First-principles data

When Mg6SnAl (space group P4/mmm, no. 123) is calculated with HSE06 hybrid DFT, the density of states N(E) averaged over approximately EF ± 0.2 eV is 0.345 states/eV per atom.